Calculations on HfSn2S5Se in Cm, monoclinic (at 0.5 GPa) with TASK yield a calculated direct band gap of 1.897 eV.
With M05, we obtain for TlAsP2S6 in P21, monoclinic (on the lattice of TlSbP2S6) a calculated direct band gap of 3.769 eV.